First-principles data

| Formula | Case | Functional | Remark | Mean distance to the nearest neighbour [Å] | Distance between the film's outermost nuclei [Å] | Shortest distance between two atoms [Å] |
|---|---|---|---|---|---|---|
| α-PbCl2-type MnF2 | (001) facet, 10.3 Å slab | HSE06 | not the ground state | 2.062 | 10.48 | 2.060 |